Crystal & Symmetry & Case & Method & Remark & DOS within ~0.2 eV of E$_F$ [states/eV per atom] \\
\hline
In2NSb & Cm & -3.6% uniaxial strain along [100], other dimensions held & r2SCAN & - & 0.135 \\
intermetallic PtCdGa$_4$Bi$_4$ & C222, no. 21 & at 4.5 GPa & PBEsol & - & 0.448 \\
barium titanium tin sulfide BaTi$_2$SnS$_6$ & P4/mmm, no. 123 & - & PBE & doubtful & 0.249 \\
Ta$_3$W$_2$C$_3$Si$_2$ & R3m, no. 160 & - & PBEsol & - & 0.630 \\